First-principles data

At the PBEsol level, GaSc3N4 [Pmmm] (at the lattice parameters of Sc3InN4) shows a bulk modulus of 158 GPa. According to PET-MAD-S 1.6 (machine-learned potential), AuNaS2 [I41/amd] has a bulk modulus of 48 GPa. According to r2SCAN, Cd3ZnTe4 [P-43m] has a bulk modulus of 43 GPa. At the PBE level, Ga2Al2N3As [R3m] shows a bulk modulus of 125 GPa. According to PBE, HgRbCl3 [Pm-3m] has a bulk modulus of 29 GPa. According to PBE, Mg3O2S [P-3m1] has a bulk modulus of 112 GPa. At the MACE-MPA-0+D3(BJ) (machine-learned potential) level, Na3Cl2I [P-6m2] shows a bulk modulus of 21 GPa. At the PET-MAD-S 1.6 (machine-learned potential) level, ZrHfB2 [P4/mmm] shows a bulk modulus of 158 GPa. At the GFN1-xTB (tight binding) level, Ga5AlAs6 [Cm] shows a bulk modulus of 55 GPa. According to PET-MAD-S 1.6 (machine-learned potential), GaIn4Sb3As2 [Imm2] has a bulk modulus of 48 GPa. According to SevenNet-0 (machine-learned potential), ZnMgF4 [Cmmm] has a bulk modulus of 93 GPa. At the PET-OMAD-S (machine-learned potential) level, Ca4P2O [I4/mmm] shows a bulk modulus of 64 GPa. At the revPBE level, Al [Fm-3m] shows a bulk modulus of 77 GPa. Measurements on it find a bulk modulus of 72 GPa (fcc, isothermal). According to PET-OMat-S (machine-learned potential), Se2MoO9 [Cmmm] has a bulk modulus of 121 GPa. At the PET-OMat-S (machine-learned potential) level, PdRuSi4 [P4/mmm] shows a bulk modulus of 147 GPa. According to PET-OMAD-S (machine-learned potential), MoTiN2 [P4/mmm] has a bulk modulus of 300 GPa.